Simulation summary

| compound | symmetry | case | functional | remark | result |
|---|---|---|---|---|---|
| Ba-doped m-Hf$_{0.5}$Zr$_{0.5}$O$_2$ (P21/c), 6.25 cat% Ba, with 3.12% compensating O vacancies | - | epitaxially strained to the (111) plane of the polar phase at +2% biaxial strain, in its own lowest-energy orientation, single Hf$_{15}$Zr$_{15}$Ba$_2$O$_{62}$ SQS | HSE06 on r²SCAN+rVV10 geometries | not checked against measurements | computed band gap (counting any defect levels) 5.44 eV |
| ordered Hf$_{0.5}$Zr$_{0.5}$O$_2$ | Pc, No. 7 | point defect N$_{i}$, ordered alloy, ground-state structure in each charge state | r²SCAN | the same atoms are lower as another defect; not checked against measurements | lowest principal value of the elastic dipole (positive if it expands the crystal) (charge -3, Fermi level at the valence band top) 6.1 eV; middle principal value of the elastic dipole (positive if it expands the crystal) (charge -3, Fermi level at the valence band top) 16.2 eV; highest principal value of the elastic dipole (positive if it expands the crystal) (charge -3, Fermi level at the valence band top) 26.3 eV |
| AlCl₃ on H-precovered Ru(0001) at one monolayer, H in fcc hollows | - | intact molecule, surface coverage 0.99 nm^-2 | r²SCAN+rVV10 | not checked against measurements; counts from the monomer, though the vapour can be largely dimers | adsorption energy (negative if bound) -0.75 eV |
| low-density a-InGaZnO$_4$ (ρ = 5.53 g/cm³) | - | O atom (bonded to 1 In and 2 Ga; 2.96 Å from the defect) at interstitial H (charge -1; as a hydroxyl; nearest metals In at 2.5 Å, Ga at 2.5 Å, Ga at 2.6 Å, Zn at 2.6 Å and In at 3.1 Å) | LAK on r²SCAN geometries | such values missed their lab check; a learned potential made the glass; metals trap two of the electrons, and in HSE06 such forms are almost never as stable as charge +1; includes a lasting rearrangement of the glass; the sign means little, as η is near 1 | quadrupole coupling C_Q of ¹⁷O 4.40 MHz |